1. shorted metal-ferroelectric-metal structure of Pca2_1 Hf₀.₅Zr₀.₅O₂(001) with Mo(110) as top and bottom electrodes, 8 cation planes thick, ordered alloy, bcc Mo strained to fit the film, abrupt single-domain model, polarization counted from cubic fluorite, with Pt in place of the metal of the electrode's first plane at its top interface, at the bottom electrode: r2SCAN+rVV10 (remark: this method missed its lab check; an electrode reconstructed; includes any change in the interface's bonding) change in the electron barrier on polarization switching (pointing away from the electrode minus toward it) 0.35 eV, effective screening length 0.027 Å